DFT results

monoclinic Ca<sub>3</sub>SrBa<sub>2</sub>Te<sub>6</sub> in C2/m, holes; HSE06 + SOC; S at carrier concentration 1e+18 cm⁻³ and T = 300 K 436 uV/K; S at carrier concentration 1e+19 cm⁻³ and T = 300 K 250 uV/K; S at carrier concentration 1e+20 cm⁻³ and T = 300 K 99 uV/K; S at carrier concentration 1e+21 cm⁻³ and T = 300 K 25 uV/K